Simulation summary

## TiZrPTe2, sheet
DFT-PBEsol results
electron work function: 5.03 eV